Computed values

gaseous Sc(NHMe)3, name: tris(methylamido)scandium by ωB97X-D3(BJ) -> Hirshfeld charge on Sc 0.71 e, Hirshfeld charge on each methylamido ligand -0.24 e